First-principles data

Crystal & Space group & Theory & Enthalpy of formation [eV atom⁻¹] \\
\hline
SrCaAu2 & Fm-3m & HSE06 hybrid DFT & -0.67 \\